r2SCAN+rVV10 predicts that Tl2AuTaS4 (Fddd, No. 70) has an average Bader volume of Tl of 30.5 Å^3, an average Bader volume of Au of 24.0 Å^3, an average Bader volume of Ta of 13.4 Å^3 and an average Bader volume of S of 28.1 Å^3.
r2SCAN+U predicts that RbCrF6 (R-3, No. 148) has an average Bader volume of Rb of 25.0 Å^3, an average Bader volume of Cr of 5.7 Å^3 and an average Bader volume of F of 14.8 Å^3.
r2SCAN+rVV10 gives Hg3ZrO2F6 (P-3m1) an average Bader volume of Hg of 21.4 Å^3, an average Bader volume of Zr of 9.8 Å^3, an average Bader volume of O of 15.0 Å^3 and an average Bader volume of F of 16.4 Å^3.
DFT (r2SCAN) predicts that V2MoFe (P4/mmm, No. 123) has an average Bader volume of V of 10.7 Å^3, an average Bader volume of Mo of 17.6 Å^3 and an average Bader volume of Fe of 14.8 Å^3.
r2SCAN+rVV10 predicts that PtTe2 (P63mc, No. 186) has an average Bader volume of Pt of 20.7 Å^3 and an average Bader volume of Te of 29.2 Å^3.
r2SCAN+U gives CuZnP2O7 (P21/c) an average Bader volume of Cu of 10.2 Å^3, an average Bader volume of Zn of 9.1 Å^3, an average Bader volume of P of 2.7 Å^3 and an average Bader volume of O of 13.5 Å^3.
DFT (r2SCAN) predicts that GaZr4N3 (P63/mmc, No. 194) has an average Bader volume of Ga of 23.4 Å^3, an average Bader volume of Zr of 12.9 Å^3 and an average Bader volume of N of 12.5 Å^3.
r2SCAN+rVV10 predicts that Fr3BAs2 (C2/c, No. 15) has an average Bader volume of Fr of 45.2 Å^3, an average Bader volume of B of 15.9 Å^3 and an average Bader volume of As of 44.3 Å^3.
r2SCAN+rVV10 predicts that ScPSe2S2 (P-1, No. 2) has an average Bader volume of Sc of 10.7 Å^3, an average Bader volume of P of 12.4 Å^3, an average Bader volume of Se of 33.0 Å^3 and an average Bader volume of S of 27.4 Å^3.
DFT (r2SCAN) gives Y4Ru3Pd (P4/mmm, No. 123) an average Bader volume of Y of 14.6 Å^3, an average Bader volume of Ru of 25.3 Å^3 and an average Bader volume of Pd of 25.4 Å^3.
DFT (r2SCAN) predicts that PdAg14Au (Amm2, No. 38) has an average Bader volume of Pd of 17.4 Å^3, an average Bader volume of Ag of 16.9 Å^3 and an average Bader volume of Au of 19.5 Å^3.
r2SCAN+rVV10 gives CaIn2Cl6 (C2/c, No. 15) an average Bader volume of Ca of 13.4 Å^3, an average Bader volume of In of 22.2 Å^3 and an average Bader volume of Cl of 34.0 Å^3.
DFT (r2SCAN) gives Sc7GaS5 (Cmcm, No. 63) an average Bader volume of Sc of 12.2 Å^3, an average Bader volume of Ga of 34.3 Å^3 and an average Bader volume of S of 24.6 Å^3.
DFT (r2SCAN) predicts that NiIr4CuGa2 (P4/mmm, No. 123) has an average Bader volume of Ni of 9.4 Å^3, an average Bader volume of Ir of 17.0 Å^3, an average Bader volume of Cu of 9.5 Å^3 and an average Bader volume of Ga of 9.6 Å^3.
r2SCAN+rVV10 predicts that Ba2Bi2Se5 (Ima2, No. 46) has an average Bader volume of Ba of 29.0 Å^3, an average Bader volume of Bi of 28.0 Å^3 and an average Bader volume of Se of 39.4 Å^3.
DFT (r2SCAN) predicts that La2PdPt2 (Immm, No. 71) has an average Bader volume of La of 20.8 Å^3, an average Bader volume of Pd of 22.4 Å^3 and an average Bader volume of Pt of 25.7 Å^3.